First-principles data

Task: estimate the PBE0-D3(BJ)//ωB97X-D3(BJ) result for the gas-phase dissociation Pt(CO)2(SMe2) → Pt(CO)2 + Me2S (remark: not checked against measurements).
Answer: 0 K bond dissociation energy 0.84 eV

Task: estimate the transition-state theory on rev-vdW-DF2//r2SCAN+rVV10 result for the reaction SiMe3(NEt2) → C7H18NSi* + H* (by C-H scission; SiMe3(NEt2) = (diethylamino)trimethylsilane) on clean Mo(110) surface (10 Pa gas pressure, 1.12 nm² cell) (remark: this method missed its lab check on sticking probabilities; assumes that the H is carried off).
Answer: log10 of the net rate per site in s⁻¹ at 150 °C, ignoring competing reactions 4.3, log10 of the net rate per site in s⁻¹ at 250 °C, ignoring competing reactions 4.1, log10 of the net rate per site in s⁻¹ at 350 °C, ignoring competing reactions 3.3 and log10 of the net rate per site in s⁻¹ at 450 °C, ignoring competing reactions 2.7

Q: What does r2SCAN+rVV10//rev-vdW-DF2 give for an adsorbed layer of (CH3)3CN on Si-terminated Mo3Si(110) (surface cell area 2.03 nm²) (remark: not checked against measurements)?
A: The ΔEf per adsorbate at θ = 3.4 nm⁻² (ref. CH4(g), NH3(g), H2(g)) is 2.56 eV and the ΔEf per adsorbate at θ = 3.9 nm⁻² (ref. CH4(g), NH3(g), H2(g)) is 2.80 eV.

Q: What does rev-vdW-DF2 give for the reaction RhH(PF3)4(g) + SiH3CH3(g) → RhSi(s) + 4 PF3(g) + 3/2 H2(g) + CH4(g) (remark: this method missed its lab check, putting depositions too far uphill)?
A: The ΔE_elec of reaction is -0.15 eV, the ΔrG at 200 °C, pi = 1 bar for every gas is -3.38 eV, the ΔrG at 300 °C, pi = 1 bar for every gas is -4.00 eV and the ΔrG at 400 °C, pi = 1 bar for every gas is -4.61 eV.

Q: What does PBEsol give for vacancy-mediated vanadium diffusion on the Rh sublattice in fcc rhodium (path: the lowest for long-range travel) (remark: a rival form or path lies close; this method missed its lab check)?
A: The lowest principal component of the activation elastic dipole tensor, transition state minus the orientation average of the ground state (positive if the crystal expands) is 1.1 eV, the intermediate principal value of the saddle-point elastic dipole tensor relative to the orientation-averaged ground state (positive = expansive) is 1.1 eV and the largest principal value of the saddle-point elastic dipole tensor relative to the orientationally averaged ground-state dipole tensor (positive for lattice expansion) is 12.0 eV.

Q: What does r2SCAN give for interstitial H in amorphous In-Ga-Zn oxide (In:Ga:Zn = 1:1:2) (charge +1, as a hydroxyl whose O is bonded to Zn at 1.96 Å, Zn at 2.00 Å, In at 2.29 Å, with the next O 1.52 Å from H) (remark: a learned potential made the glass; this method's wavenumbers just missed their lab check)?
A: The O-H stretching frequency in the harmonic approximation is 2629 cm^-1, the bond length d(O-H) is 1.020 Å and the Bader charge of H is 0.63 e.

Q: What does scalar-relativistic MP2 give for an isolated pair of neutral Ru and In atoms (lowest electronic state found, spin-unrestricted) (remark: unlike r2SCAN's)?
A: The excess of α over β electrons at an interatomic distance of 1.8 Å is 1.

Task: estimate the transition-state theory on ωB97M-V//r2SCAN+rVV10 result for the reaction O-H* + SiMe2(C2H4CF3)(NMe2) → O-SiMe2(C2H4CF3)* + HNMe2 (SiMe2(C2H4CF3)(NMe2) = (dimethylamino)dimethyl(3,3,3-trifluoropropyl)silane) on model SiOCH: methylated a-SiO2, 2.8 Si-CH3 nm⁻², 1.4 OH nm⁻² (10 Pa gas pressure, 1.45 nm² cell) (remark: not checked against measurements; one patch of a glass that a learned potential made; the slab may have a lower form).
Answer: Arrhenius-form activation energy for release of the gaseous product from the surface at 250 °C 0.26 eV and log10 of the rate coefficient for desorption of the gaseous product in s⁻¹ at 250 °C 12.8

Q: What does CCSD(T)//ωB97X-D3(BJ) give for the gas-phase dissociative electron attachment e⁻ + InMe(NH3) → In(NH3) + CH3⁻ (remark: not checked against measurements)?
A: The thermochemical threshold Eth(0 K) is 2.22 eV.

Q: What does RPBE//r2SCAN+rVV10 give for the removal of one surface atom as InCl3(g) on hydroxyl-terminated bixbyite In2O3(111) (3.4 bridging OH nm⁻²) with an additional 3.4 HCl nm⁻² adsorbed (1.78 nm² surface cell) (remark: not checked against measurements; a rebuilt layer, which a real surface needn't reach; an upper bound)?
A: The E_rem, lowest value among the sites found, any ligands sourced from the surface is 1.39 eV.

Task: estimate the r2SCAN+rVV10//rev-vdW-DF2 result for the reaction Ni(iPr-dad)2(g) + 3 Al(N(CH3)2)3(g) → NiAl3(s) + 3 HN(CH3)2(g) + 6 CH3CCH(g) + 10 HCN(g) + 31/2 H2(g) (iPr-dad: 1,4-diisopropyl-1,4-diazabutadiene) (remark: this method missed its lab check, putting depositions too far uphill).
Answer: ΔE_elec of reaction 37.38 eV, ΔrG at 200 °C, pi = 1 bar for every gas 11.05 eV, ΔrG at 300 °C, pi = 1 bar for every gas 6.53 eV and ΔrG at 400 °C, pi = 1 bar for every gas 1.99 eV

Q: What does HSE06 give for interstitial Fe next to interstitial H in diamond cubic Si [Fd-3m] (charge +1, spin 1, about Cs symmetry, nucleus: Fe with 9 Si at 2.30 to 2.83 Å, part of the defect and with the most spin)?
A: The net unpaired spin inside the atomic Voronoi polyhedron is 2.394 electrons, the s-orbital spin population in the atom's PAW sphere is 0.014 electrons, the site-projected net spin of p character (PAW sphere) is 0.009 electrons and the atomic d spin population ρd (PAW sphere) is 2.352 electrons.

Task: estimate the rev-vdW-DF2//r2SCAN+rVV10 result for Co(MeCp)2 adsorbed on hydroxylated α-Al2O3(0001), with 15.3 bridging OH per nm² (molecularly adsorbed at 0.73 per nm²) (remark: not checked against measurements).
Answer: E_ads (negative for stable adsorption) -0.70 eV

Q: What does rev-vdW-DF2 give for AlH3I* dissociation to AlH2I* + H* at the (111) surface of copper (remark: this method missed its lab check; a bond is so stretched that an adsorbate may be little more than its pieces; the path may not begin at the reactant's pose; the saddle is mainly another motion than the bond's breaking)?
A: The activation barrier relative to the adsorbed reactant is 0.04 eV.

Q: What does ωB97M-V//ωB97X-D3(BJ) give for gaseous Rh(C2H4)(CO) (name: carbonyl(ethylene)rhodium)?
A: The Rh 4d component of the MO emptied upon vertical ionization is 98 % and the rms radius of the hole orbital for vertical ionization is 1.0 Å.

Q: What does PBE0-D3(BJ)//ωB97X-D3(BJ) give for the gas-phase electron-impact dissociative ionization ReCl5 + e⁻ → Cl⁺ + ReCl4 + 2e⁻ (remark: not checked against measurements)?
A: The thermochemical threshold Eth(0 K) is 15.68 eV.